Relaxed structures from a DFT study of As on Ge's site next to Bi on Ge's site in Ge (Fd-3m)

They can include metastable forms and reference structures, such as a clean host or a free molecule. Learned potentials proposed many of the starting structures, and made any amorphous part.

A periodic cell (AsBiGe214, charge +1, net moment 0.5 μB), relaxed in HSE06:
216
Lattice="-16.9712 0.0001 0 -0.0001 16.9732 0 0 0 -16.9735" pbc="T T T"
Bi -1.888 9.428 -16.5
Ge -16.261 0.707 -16.265
Ge -10.588 0.726 -16.265
Ge -4.95 0.706 -16.266
Ge -13.427 3.53 -16.269
Ge -7.78 3.534 -16.265
Ge -2.121 3.53 -16.266
Ge -10.608 6.364 -16.266
Ge -13.424 9.196 -16.269
Ge -7.784 9.194 -16.266
Ge -10.607 12.025 -16.266
Ge -13.38 14.907 -16.261
Ge -7.784 14.86 -16.269
Ge -2.119 14.863 -16.268
Ge -16.262 6.337 -16.239
Ge -4.976 6.338 -16.245
Ge -4.977 12.025 -16.239
Ge -16.196 12.091 -16.216
Ge -12.017 2.121 -14.854
Ge -6.367 2.119 -14.853
Ge -0.706 2.12 -14.852
Ge -9.196 4.949 -14.853
Ge -12.021 7.778 -14.851
Ge -9.195 10.61 -14.852
Ge -12.016 13.445 -14.852
Ge -14.843 16.272 -14.852
Ge -9.194 16.271 -14.853
Ge -3.538 16.267 -14.85
Ge -14.835 4.932 -14.845
Ge -3.539 4.936 -14.849
Ge -0.689 7.718 -14.79
Ge -6.379 7.777 -14.849
Ge -14.852 10.576 -14.838
Ge -3.599 10.628 -14.789
Ge -0.74 13.435 -14.838
Ge -6.384 13.453 -14.845
Ge -13.436 0.711 -13.434
Ge -7.78 0.706 -13.436
Ge -2.121 0.706 -13.436
Ge -16.264 3.53 -13.432
Ge -10.608 3.534 -13.436
Ge -4.955 3.527 -13.432
Ge -2.142 6.339 -13.411
Ge -13.434 6.362 -13.434
Ge -7.787 6.36 -13.432
Ge -16.262 9.167 -13.41
Ge -10.608 9.193 -13.437
Ge -4.976 9.173 -13.411
Ge -13.441 12.025 -13.443
Ge -7.784 12.023 -13.433
Ge -2.148 12.025 -13.41
Ge -16.262 14.846 -13.443
Ge -10.603 14.85 -13.434
Ge -4.953 14.853 -13.434
Ge -14.847 2.122 -12.02
Ge -9.192 2.123 -12.024
Ge -3.535 2.119 -12.021
Ge -0.705 4.943 -12.016
Ge -12.018 4.95 -12.023
Ge -6.365 4.95 -12.023
Ge -14.835 7.773 -12.004
Ge -9.196 7.781 -12.021
Ge -3.539 7.776 -12.009
Ge -12.021 10.613 -12.027
Ge -6.372 10.611 -12.016
Ge -0.709 10.607 -12.022
Ge -14.851 13.436 -12.024
Ge -9.193 13.441 -12.02
Ge -3.543 13.452 -12.004
Ge -12.019 16.269 -12.027
Ge -6.365 16.269 -12.023
Ge -0.703 16.267 -12.027
Ge -16.261 0.706 -10.609
Ge -10.607 0.707 -10.608
Ge -4.951 0.705 -10.606
Ge -13.434 3.535 -10.608
Ge -7.78 3.535 -10.607
Ge -2.123 3.534 -10.607
Ge -16.264 6.36 -10.602
Ge -10.608 6.363 -10.606
Ge -4.955 6.36 -10.599
Ge -13.427 9.197 -10.602
Ge -7.78 9.192 -10.607
Ge -2.121 9.194 -10.602
Ge -16.265 12.021 -10.608
Ge -10.608 12.025 -10.609
Ge -4.954 12.023 -10.602
Ge -13.433 14.854 -10.614
Ge -7.779 14.853 -10.608
Ge -2.118 14.86 -10.602
Ge -12.02 2.123 -9.195
Ge -6.364 2.123 -9.195
Ge -0.703 2.131 -9.204
Ge -14.847 4.947 -9.195
Ge -3.535 4.948 -9.191
Ge -9.192 4.951 -9.195
Ge -12.017 7.781 -9.193
Ge -6.367 7.781 -9.191
Ge -0.706 7.779 -9.192
Ge -14.847 10.61 -9.195
Ge -9.184 10.613 -9.203
Ge -3.536 10.61 -9.192
Ge -12.021 13.442 -9.198
Ge -6.368 13.441 -9.195
Ge -0.706 13.44 -9.195
Ge -14.845 16.267 -9.198
Ge -9.192 16.268 -9.195
Ge -3.535 16.271 -9.193
Ge -13.434 0.707 -7.78
Ge -7.778 0.707 -7.779
Ge -2.122 0.726 -7.798
Ge -16.261 3.536 -7.778
Ge -10.607 3.536 -7.779
Ge -4.951 3.534 -7.778
Ge -13.436 6.362 -7.783
Ge -7.78 6.363 -7.778
Ge -2.121 6.364 -7.778
Ge -16.261 9.193 -7.779
Ge -10.588 9.193 -7.798
Ge -4.95 9.193 -7.778
Ge -13.432 12.026 -7.783
Ge -7.778 12.025 -7.778
Ge -2.122 12.025 -7.779
Ge -16.26 14.854 -7.783
Ge -10.606 14.853 -7.78
Ge -4.953 14.85 -7.783
Ge -14.845 2.126 -6.366
Ge -9.192 2.123 -6.367
Ge -3.535 2.12 -6.37
Ge -12.018 4.955 -6.368
Ge -6.365 4.95 -6.369
Ge -0.703 4.955 -6.366
Ge -14.843 7.78 -6.371
Ge -9.194 7.781 -6.37
Ge -3.538 7.778 -6.366
Ge -11.987 10.617 -6.4
Ge -6.36 10.613 -6.365
Ge -0.698 10.618 -6.37
Ge -14.85 13.438 -6.368
Ge -9.189 13.442 -6.366
Ge -3.536 13.445 -6.371
Ge -12.021 16.267 -6.366
Ge -6.361 16.269 -6.368
Ge -0.699 16.302 -6.401
Ge -16.26 0.711 -4.953
Ge -10.606 0.707 -4.952
Ge -13.433 3.541 -4.953
Ge -7.779 3.535 -4.952
Ge -2.118 3.53 -4.959
Ge -4.953 6.362 -4.952
Ge -13.38 9.188 -5.006
Ge -7.784 9.197 -4.959
Ge -2.119 9.196 -4.962
Ge -10.603 12.026 -4.953
Ge -13.436 14.851 -4.95
Ge -7.773 14.854 -4.953
Ge -2.126 14.907 -5.006
Ge -4.953 0.711 -4.95
Ge -16.262 6.371 -4.945
Ge -10.603 6.362 -4.95
Ge -16.261 12.025 -4.944
Ge -4.943 12.024 -4.945
Ge -3.543 4.932 -3.551
Ge -6.384 7.773 -3.552
Ge -14.789 10.586 -3.598
Ge -0.73 13.499 -3.598
Ge -12.021 2.126 -3.541
Ge -6.368 2.122 -3.54
Ge -0.706 2.122 -3.539
Ge -9.192 4.947 -3.54
Ge -14.851 4.952 -3.536
Ge -12.016 7.78 -3.544
Ge -0.74 7.766 -3.535
Ge -9.193 10.61 -3.539
Ge -3.549 10.576 -3.534
Ge -12.019 13.438 -3.537
Ge -6.363 13.436 -3.535
Ge -14.85 16.269 -3.537
Ge -9.189 16.267 -3.541
Ge -3.536 16.271 -3.544
Ge -16.196 9.143 -2.19
Ge -2.17 12.091 -2.19
Ge -13.432 0.711 -2.126
Ge -7.778 0.706 -2.124
Ge -2.122 0.707 -2.124
Ge -16.265 3.535 -2.12
Ge -10.608 3.536 -2.124
Ge -4.954 3.53 -2.122
Ge -2.148 6.337 -2.124
Ge -13.441 6.371 -2.124
Ge -7.784 6.36 -2.122
Ge -10.607 9.193 -2.124
Ge -4.977 9.167 -2.124
Ge -13.442 12.026 -2.125
Ge -7.779 12.021 -2.12
Ge -16.261 14.845 -2.124
Ge -4.943 14.845 -2.124
Ge -10.603 14.854 -2.125
As -16.939 11.346 -1.445
Ge -14.847 2.122 -0.709
Ge -9.184 2.131 -0.712
Ge -3.536 2.12 -0.709
Ge -6.372 4.943 -0.71
Ge -0.709 4.95 -0.706
Ge -12.021 4.955 -0.712
Ge -3.599 7.717 -0.727
Ge -14.852 7.766 -0.675
Ge -9.195 7.779 -0.709
Ge -12.017 10.618 -0.717
Ge -6.366 10.607 -0.706
Ge -9.193 13.44 -0.709
Ge -3.549 13.435 -0.675
Ge -14.789 13.499 -0.685
Ge -11.987 16.301 -0.716
Ge -6.36 16.266 -0.712
Ge -0.698 16.27 -0.717

A periodic cell (AsBiGe214), relaxed in HSE06:
216
Lattice="-16.9712 0.0001 0 -0.0001 16.9732 0 0 0 -16.9735" pbc="T T T"
As -16.94 9.87 -16.942
Ge -16.269 0.712 -16.272
Ge -10.612 0.711 -16.268
Ge -4.958 0.717 -16.27
Ge -13.436 3.536 -16.266
Ge -7.782 3.541 -16.268
Ge -2.126 3.54 -16.268
Ge -16.264 6.373 -16.266
Ge -10.606 6.366 -16.266
Ge -4.947 6.376 -16.269
Ge -13.444 9.194 -16.266
Ge -7.783 9.199 -16.272
Ge -10.611 12.027 -16.268
Ge -4.98 12.054 -16.27
Ge -13.446 14.849 -16.269
Ge -7.788 14.86 -16.27
Ge -2.153 14.881 -16.27
Ge -2.172 9.129 -16.201
Ge -16.199 12.074 -16.201
Ge -12.025 2.122 -14.852
Ge -6.372 2.126 -14.854
Ge -0.71 2.126 -14.854
Ge -14.854 4.952 -14.856
Ge -9.193 4.954 -14.852
Ge -12.022 7.783 -14.856
Ge -6.368 7.786 -14.858
Ge -9.197 10.612 -14.854
Ge -3.553 10.646 -14.86
Ge -0.744 13.454 -14.86
Ge -14.856 16.27 -14.858
Ge -9.197 16.274 -14.854
Ge -3.54 4.951 -14.849
Ge -0.732 7.722 -14.795
Ge -14.793 10.633 -14.795
Ge -12.021 13.441 -14.849
Ge -6.387 13.448 -14.843
Ge -3.546 16.289 -14.843
Ge -13.437 0.706 -13.439
Ge -7.783 0.712 -13.44
Ge -2.123 0.717 -13.433
Ge -16.264 3.536 -13.438
Ge -10.61 3.54 -13.44
Ge -4.957 3.537 -13.443
Ge -2.13 6.314 -13.386
Ge -13.44 6.369 -13.441
Ge -7.777 6.367 -13.439
Ge -16.264 9.194 -13.446
Ge -10.606 9.194 -13.438
Ge -4.947 9.196 -13.448
Ge -13.385 12.031 -13.386
Ge -7.788 12.024 -13.433
Ge -2.123 12.024 -13.43
Ge -16.267 14.849 -13.448
Ge -10.608 14.859 -13.443
Ge -4.957 14.858 -13.44
Ge -14.85 2.122 -12.027
Ge -9.197 2.126 -12.026
Ge -3.539 2.128 -12.024
Ge -0.704 4.921 -11.993
Ge -12.026 4.955 -12.027
Ge -6.365 4.953 -12.025
Ge -14.854 7.783 -12.024
Ge -9.193 7.78 -12.027
Ge -3.54 7.777 -12.023
Ge -11.991 10.605 -11.993
Ge -6.365 10.609 -12.028
Ge -0.703 10.604 -12.024
Ge -14.847 13.442 -12.023
Ge -9.199 13.441 -12.024
Ge -3.542 13.444 -12.027
Ge -12.023 16.267 -12.025
Ge -6.37 16.271 -12.025
Ge -0.708 16.266 -12.028
Ge -16.266 0.711 -10.613
Ge -10.611 0.712 -10.612
Ge -4.955 0.714 -10.615
Ge -13.438 3.54 -10.612
Ge -7.783 3.54 -10.612
Ge -2.126 3.522 -10.594
Ge -16.264 6.366 -10.608
Ge -10.611 6.368 -10.612
Ge -4.957 6.37 -10.609
Ge -13.436 9.194 -10.608
Ge -7.782 9.196 -10.613
Ge -2.126 9.195 -10.613
Ge -16.265 12.028 -10.613
Ge -10.593 12.028 -10.594
Ge -4.955 12.027 -10.613
Ge -13.441 14.859 -10.609
Ge -7.785 14.857 -10.615
Ge -2.126 14.856 -10.613
Ge -12.024 2.126 -9.198
Ge -6.369 2.126 -9.199
Ge -0.708 2.118 -9.191
Ge -14.85 4.954 -9.195
Ge -9.197 4.954 -9.198
Ge -3.539 4.952 -9.201
Ge -12.025 7.78 -9.195
Ge -6.372 7.782 -9.198
Ge -0.71 7.781 -9.198
Ge -14.852 10.612 -9.198
Ge -9.19 10.609 -9.191
Ge -3.541 10.611 -9.201
Ge -12.022 13.441 -9.201
Ge -6.372 13.442 -9.202
Ge -0.71 13.442 -9.201
Ge -14.852 16.274 -9.198
Ge -9.197 16.271 -9.199
Ge -3.54 16.274 -9.202
Ge -13.438 0.712 -7.784
Ge -7.784 0.713 -7.785
Ge -2.127 0.714 -7.786
Ge -16.266 3.541 -7.783
Ge -10.611 3.54 -7.784
Ge -4.955 3.542 -7.786
Ge -13.437 6.367 -7.778
Ge -7.783 6.368 -7.784
Ge -2.123 6.361 -7.789
Ge -16.27 9.2 -7.784
Ge -10.612 9.196 -7.783
Ge -4.959 9.198 -7.789
Ge -13.431 12.024 -7.789
Ge -7.785 12.028 -7.786
Ge -2.126 12.027 -7.789
Ge -16.268 14.86 -7.789
Ge -10.613 14.857 -7.786
Ge -4.959 14.861 -7.793
Ge -14.852 2.126 -6.373
Ge -9.197 2.126 -6.37
Ge -3.54 2.13 -6.373
Ge -12.023 4.953 -6.366
Ge -6.37 4.953 -6.371
Ge -0.708 4.956 -6.366
Ge -14.856 7.786 -6.369
Ge -9.197 7.782 -6.373
Ge -3.546 7.77 -6.388
Ge -12.026 10.609 -6.366
Ge -6.378 10.612 -6.379
Ge -0.714 10.615 -6.371
Ge -14.841 13.448 -6.388
Ge -9.201 13.442 -6.373
Ge -3.545 13.447 -6.385
Ge -12.024 16.271 -6.371
Ge -6.37 16.272 -6.371
Ge -0.711 16.28 -6.379
Ge -16.268 0.717 -4.959
Ge -10.613 0.714 -4.956
Ge -4.959 0.721 -4.96
Ge -13.441 3.537 -4.958
Ge -7.785 3.542 -4.956
Ge -2.126 3.541 -4.955
Ge -10.608 6.37 -4.958
Ge -4.957 6.368 -4.958
Ge -7.788 9.198 -4.959
Ge -2.153 9.198 -4.98
Ge -10.612 12.027 -4.955
Ge -4.982 12.047 -4.983
Ge -16.268 12.054 -4.981
Ge -13.439 14.859 -4.958
Ge -7.792 14.861 -4.96
Ge -2.145 14.884 -4.983
Ge -16.267 6.376 -4.948
Ge -13.446 9.197 -4.948
Ge -0.744 7.788 -3.553
Ge -14.858 10.646 -3.553
Ge -3.604 10.598 -3.605
Ge -0.697 13.506 -3.605
Ge -12.022 2.128 -3.54
Ge -6.372 2.13 -3.541
Ge -0.71 2.128 -3.541
Ge -14.847 4.951 -3.541
Ge -9.199 4.952 -3.54
Ge -3.542 4.954 -3.543
Ge -12.021 7.777 -3.54
Ge -6.387 7.77 -3.547
Ge -9.2 10.611 -3.541
Ge -12.025 13.444 -3.543
Ge -6.384 13.447 -3.546
Ge -14.841 16.289 -3.547
Ge -9.201 16.274 -3.541
Ge -3.545 16.286 -3.546
Ge -16.199 9.129 -2.172
Ge -4.98 9.198 -2.153
Ge -16.268 14.882 -2.153
Ge -13.431 0.717 -2.123
Ge -7.785 0.714 -2.127
Ge -2.126 0.717 -2.126
Ge -16.265 3.54 -2.126
Ge -10.593 3.522 -2.127
Ge -4.955 3.541 -2.126
Ge -13.385 6.314 -2.13
Ge -7.788 6.361 -2.123
Ge -2.123 6.358 -2.123
Ge -10.611 9.195 -2.126
Ge -13.428 12.024 -2.123
Ge -7.788 12.027 -2.126
Ge -10.612 14.856 -2.126
Ge -4.982 14.883 -2.146
Bi -1.891 11.793 -1.892
Ge -14.852 2.126 -0.711
Ge -9.189 2.118 -0.708
Ge -3.541 2.128 -0.71
Ge -11.991 4.921 -0.704
Ge -6.365 4.956 -0.708
Ge -0.703 4.951 -0.703
Ge -14.792 7.722 -0.732
Ge -9.197 7.781 -0.711
Ge -3.553 7.788 -0.745
Ge -12.022 10.604 -0.703
Ge -6.37 10.615 -0.714
Ge -9.2 13.442 -0.71
Ge -14.858 13.454 -0.745
Ge -3.604 13.505 -0.698
Ge -12.026 16.267 -0.708
Ge -6.378 16.28 -0.711
Ge -0.714 16.272 -0.714
